r2SCAN+rVV10 predicts that NaLiCdTe$_2$ in Cmc2$_1$ has a cell volume per atom of 27 Å³/atom.

DFT (r2SCAN) gives the (0001) surface of α-Ga2O3 in R-3c (on: cation) (remark: with the H2O split) an energy of adsorption of H$_2$O at a metal or metalloid ion site of -1.25 eV and a relative energy of adsorption ΔE$_{ad}$(H$_2$O) − ΔE$_{ad}$(NH$_3$) at a surface metal or metalloid ion of 0.14 eV.

hybrid DFT (HSE06) gives Mg$_3$CH$_3$Br$_5$ in P31m a theoretical lowest direct bandgap of 5.63 eV and a theoretical E$_g$ (with SOC) of 5.54 eV.

r2SCAN+U gives FeTi$_{11}$O$_{24}$ in Immm a magnetic moment of 0.0 Bohr magnetons per atom.

r2SCAN+rVV10 predicts that Sr$_2$Mg$_2$Sb$_2$Te in R$\bar{3}$m has a cell volume per atom of 32 Å³/atom.

r2SCAN+rVV10 gives Rb2GeCl4 in P21212 a ΔE$_f$ of -1.7 eV/atom.

r2SCAN+rVV10 predicts that Hg$_4$SnSe$_6$ in C222 has a magnetic moment of 0.0 Bohr magnetons per atom.

r2SCAN+rVV10 predicts that Ag$_2$CuAl$_2$V$_3$O$_{12}$ in C2/c has a ΔE$_f$ of -2.3 eV/atom.